Crystal & Symmetry & System & Theory & Remark & Result & observed \\
\hline
cubic InP & F4̄3m & Ge_P defect, total spin moment of 1 μB in the 0 charge state and 0 μB in the -1 charge state & DD-r2SCAN & - & ε(−/0) − Ev 0.31 eV; Ec − ε(−/0) 1.17 eV & InP (F-43m): defect level above the valence band = 210 meV (for Ge, acceptor, P site) \\
Al₃YN₄ & Cm & Be_Al defect, ordered-alloy cell, site 2a, N coordination number 4, mean interatomic distance to these N atoms 1.92 Å & r2SCAN with HSE06 band edges & the host's gap may be too narrow; this method missed its lab check & ε(−/0) − Ev 1.25 eV; Ec − ε(−/0) 2.46 eV & - \\
diamond cubic Si & Fd3̄m & Au_Si–Sn_Si complex, total spin moment of 1 μB in the 0 charge state and 0 μB in the -1 charge state & hybrid DFT (HSE06) & - & ε(−/0) − Ev 0.76 eV; Ec − ε(−/0) 0.38 eV & - \\
wurtzite AlN & P63mc & interstitial O, net spin 1 μB at charge -1 and 0 μB at charge -2, in a metastable form at charge -2 & DD-r2SCAN & one charge is never the lowest (negative U) & ε(2−/−) − Ev 3.59 eV; Ec − ε(2−/−) 3.06 eV & - \\
zincite (ZnO) & - & P_O defect, total spin moment of 0 μB in the +7 charge state and 1 μB in the +6 charge state & DD-r2SCAN & it has rearranged away from the named sites; the same atoms are lower as another defect; an unsure charge correction & ε(6+/7+) − Ev 0.86 eV; Ec − ε(6+/7+) 2.49 eV & - \\
B-Nb₂O₅ & C2/c & Se_O defect, 8f Wyckoff site, 2 Nb neighbours, mean distance 1.94 Å & r2SCAN with HSE06 band edges & the host's gap is unsure & ε(2+/4+) − Ev 2.60 eV; Ec − ε(2+/4+) 1.46 eV; ε(0/2+) − Ev 2.71 eV; Ec − ε(0/2+) 1.35 eV & - \\
Si_Sn point defect in unsupported puckered 2D SnSe & - & - & hybrid DFT (HSE06) & one charge is never the lowest in HSE06 (negative U); such values missed their lab check & ε(0/+) − Ev 0.16 eV; Ec − ε(0/+) 1.44 eV; ε(+1/0) vs. vacuum -4.61 eV & - \\
ordered Mg₀.₅Zn₀.₅O & Pmc2₁ & Cl_O defect, ordered alloy structure, 2a position with a local environment of 2 Mg and 2 Zn, site–neighbour distances averaging 1.98 Å & DD-RSH-CAM + a hydrogenic model with r2SCAN's band mass & the host's gap may be too wide; this method missed its lab check & ε(0/+) − Ev 5.65 eV; Ec − ε(0/+) 0.08 eV & - \\
wurtzite GaN & P6₃mc & Ca_Ga–V_Ga complex, total spin moment of 2 μB in the +2 charge state and 1 μB in the +1 charge state & DFT (r2SCAN) & the same atoms are lower as another defect; one charge would lose its carrier to a band; this method missed its lab check & ε(+/2+) − Ev -0.13 eV; Ec − ε(+/2+) 2.49 eV & - \\
alpha-TeO₂ & - & Pd_Te defect & G₀W₀@r2SCAN + r2SCAN relaxation energies & less sure for a partly filled d or f shell; the carriers may be the host's own; a charge may not be stable; the host's gap may be too narrow; a doubtful quasiparticle; not converged with the cell's size; not checked against measurements & ε(3+/4+) − Ev 0.43 eV & - \\
rhombohedral TiBaO₃ & - & Rh_Ba defect & hybrid DFT (HSE06) & less sure for a partly filled d or f shell; the host's gap is unsure & ε(−/0) − Ev 2.76 eV; Ec − ε(−/0) 1.39 eV & - \\
α-Al₂O₃ & R3̄c & C_O defect, total spin moment of 0 μB in the +4 charge state and 1 μB in the +3 charge state & DFT (r2SCAN) & it has rearranged away from the named sites; the same atoms are lower as another defect; an unsure charge correction; this method missed its lab check & ε(3+/4+) − Ev 0.60 eV; Ec − ε(3+/4+) 6.55 eV & - \\
bromellite (BeO) & - & W_Be defect & DD-RSH-CAM & spin-orbit coupling matters here, and is left out; less sure for a partly filled d or f shell; the host's gap may be too wide & ε(3−/2−) − Ev 9.80 eV; Ec − ε(3−/2−) 1.86 eV; ε(4−/3−) − Ev 10.14 eV; Ec − ε(4−/3−) 1.52 eV & - \\
zircon-type HfSiO₄ & - & Ti_Hf–Hᵢ complex, charge-state-specific ground-state geometry & DD-r2SCAN & the pair may not be bound; not checked against measurements & ε(2−/0) − Ev 6.09 eV; d(ET − EV)/dp, 0/-2 level 7 meV/GPa; d(EC − ET)/dp, 0/-2 level 17 meV/GPa & - \\
m-HfO₂ & - & K_Hf defect & hybrid DFT (HSE06) & the host's gap may be too narrow & ε(0/+) − Ev 0.87 eV & - \\
zinc-blende GaP & F-43m & Te on P's site & DD-RSH-CAM + a hydrogenic model with r2SCAN's band mass & this method missed its lab check & ε(0/+) − Ev 2.28 eV; Ec − ε(0/+) 0.03 eV & GaP (F-43m): defect level below the conduction band = 92.6 meV, or 0.0926 eV (for Te, donor, P site); GaP (zincblende, F-43m): defect level below the conduction band = 0.093 eV (for Te, shallow donor, P site) \\